Computed values

Within PBEsol, a neutral Ti vacancy (V_{Ti}) (site 1 of 2) in monoclinic NbTiN₂ (P2/m, No. 10) (24-atom cell, chemical potentials of the pure elements) is found to have a ΔE_f of 2.72 eV.

Within r2SCAN+D4, a neutral Br vacancy (V_{Br}) (4-fold site) in rhombohedral KBr₃ (R3̄m, No. 166) (32-atom cell, Br-rich growth conditions) (remark: doubtful: it includes the strain energy of another functional's geometry) is found to have a ΔE_f of 1.36 eV.